DFT results

1. wurtzite GaN(0001) capacitor with shorted RhAl(110) electrodes, film thickness 8 cation planes, CsCl-structured RhAl strained in-plane to match the film, atomically sharp interfaces, single-domain state: r2SCAN+rVV10 (remark: this method missed its lab check; the electrode is strained by up to 7.4%; includes any change in the interface's bonding) change in the electron barrier on polarization switching (pointing away from the electrode minus toward it) -0.78 eV, change in the electron barrier on polarization switching (pointing away from the electrode minus toward it, scaled to a thick film) -0.76 eV, effective screening length -0.025 Å
2. short-circuited metal-insulator-metal stack (metal: Pt(111), insulator: wurtzite Al<sub>0.67</sub>Sc<sub>0.33</sub>N(0001)), 8 cation planes thick, ordered alloy with zigzag chains of the rarer cation, fcc Pt strained to fit the film, abrupt single-domain model, with 2/3 N added for each outermost cation at its top interface, at the bottom electrode: RPBE on r2SCAN+rVV10 geometries (remark: the same calculation in r2SCAN+rVV10 missed its lab check; an electrode reconstructed; includes any change in the interface's bonding) change in the electron barrier on polarization switching (pointing away from the electrode minus toward it) -0.30 eV
3. (101)-oriented alpha-cristobalite SiO<sub>2</sub> with a silanol number of 4.9 OH/nm2 (all single silanols), reaction O-H* + SiMe3(NHSiMe3) → O-SiMe2(NHSiMe3)* + CH4 (first ligand exchange), periodic cell with a 1.63 nm² cross section: HSE06-D3(BJ)//r2SCAN+rVV10 lowest unoccupied level of the slab (after the step, with any gaseous product gone, relative to vacuum) -1.08 eV
4. beta-Si<sub>3</sub>N<sub>4</sub>, Si-site As, charge 0, spin 1/2, about Cs symmetry, nucleus: Si with 4 N at 1.73 Å, 3.13 Å from the atom with the most spin: HSE (remark: this charge is never the stable one) net spin on the atom (in its Voronoi cell) 0.008 electrons, net s spin on the atom (in its PAW sphere) 0.002 electrons, net p spin on the atom (in its PAW sphere) 0.003 electrons, net d spin on the atom (in its PAW sphere) 0.002 electrons
5. Ti(HCl)(NH2)Cp adsorbed on N/Ti-terminated TiN(100): rev-vdW-DF2 (remark: some starts fell apart, so it may be short-lived) shortest bond from adsorbate Ti to surface N 1.98 Å, shortest bond from adsorbate Ti to surface Ti 2.94 Å, shortest bond from adsorbate C to surface N 1.51 Å, shortest bond from adsorbate C to surface Ti 2.41 Å, shortest bond from adsorbate N to surface Ti 2.20 Å, longest Ti-C bond length within the adsorbate 2.35 Å
6. bare (001) surface of C54-TiSi<sub>2</sub>, surface Si atom (bonded to 3 Si and 4 Ti, and to C of the adsorbate; 0.1 Å above the adsorbate-free surface's top heavy atom) beside intact adsorbed pyrrole, adsorbate coverage of 0.64 per nm²: RPBE ΔSCF on r2SCAN+rVV10 geometries (remark: its lab check passed, but had no case like this; the thin slab distorts; the surface is metastable, as it has a lower form) core-level Si 2p3/2 binding energy (from the Fermi level, calibrated to one measured line) 99.37 eV, core-level Si 2p3/2 binding-energy shift (relative to the substrate's own line) 0.30 eV
7. an O vacancy with added 2 H near the interface of amorphous Al2O3 on amorphous InGa3Zn2O8, 5.2 Å into the amorphous Al2O3 from interface 1: HISS (remark: one site in one model; a metastable level in HSE06; the passivant doesn't stay bonded at the defect; the same calculation in HSE06 missed its lab check) transition level above valence band of amorphous InGa3Zn2O8 (+3/+2) 0.75 eV
8. amorphous TiO2, reaction Ti-O + HF → Ti-F + H-O of one molecule with one Ti-O bond, at one 1.88 Å bond picked for a low transition state, with the attacked Ti bonded to 6 O, and the leaving O to 3 Ti at angles of 94° and 131° to the bond: rev-vdW-DF2 on r2SCAN+rVV10 geometries (remark: not checked against measurements; a learned potential made the glass; the search is unsure in glasses with a metal) energy of the molecule beside the bond before it reacts (relative to the free gas and the empty glass) -0.26 eV
9. cyclo[CH(Si)CHCHCHCH]* on Si-terminated NbSi<sub>2</sub>(10-12): rev-vdW-DF2 shortest bond from adsorbate Si to surface Si 2.44 Å, shortest bond from adsorbate Si to surface Nb 2.63 Å, shortest bond from adsorbate C to surface Si 2.04 Å, Si-C bond length within the adsorbate 1.93 Å, longest C-C bond length within the adsorbate 1.56 Å
10. clean copper (111) surface, reaction Ru(EtCp)2 → C14H17Ru* + H* (by C-H scission; Ru(EtCp)2 = bis(ethylcyclopentadienyl)ruthenium) at a full inhibitor layer of butylamine (bound by BuNH2 → C4H10N* + ½ H2; 6.1 per nm²), less one molecule per cell,, lateral cell area: 1.48 nm²: r2SCAN+rVV10 (remark: an unconfirmed saddle) reacting C-H distance at the transition state 1.85 Å, reacting H-Cu distance at the transition state 1.66 Å, reacting C-Cu distance at the transition state 2.24 Å
11. 2H-MoS<sub>2</sub>, Al interstitial defect: HSE (remark: a lower state may be missing; this method missed its lab check on levels) zero phonon line (electron capture at charge +2) 1.00 eV, relaxation energy (electron capture at charge +2) 0.02 eV, emission peak if radiative (electron capture at charge +2) 0.98 eV, emission width at 300 K (electron capture at charge +2) 0.08 eV
12. Ru in P6<sub>3</sub>/mmc, molybdenum impurity atom on the (0001) facet, Mo adsorbed in an hcp hollow on the terrace, one atom per 8.1 Å of close-packed B-type step ({111}-like microfacet), unreconstructed stepped (01-19) surface, alternating A- and B-type steps, average terrace width 10.5 Å: GGA-PBEsol (remark: converged only to about 0.04 eV) change in the work function from the clean surface's -0.29 eV